DFT results

WB [C2/c], Pt substituting for W, 1 in 14; PBEsol; substitution energy E$_{sub}$: 1.90 eV
orthorhombic Cu$_3$SbTe$_4$ [Pmn2$_1$]; r2SCAN; DOS within ~0.4 eV of E$_F$: 0.381 states/eV per atom
orthorhombic intermetallic Y$_5$Rh$_2$Au [Fmmm], Cd$_{Au}$, 1 out of 4; r2SCAN; substitution energy E$_{sub}$: 1.18 eV
tetragonal intermetallic Mg$_6$CuZn [I4/mmm]; EV93; calculated band gap: 0.00 eV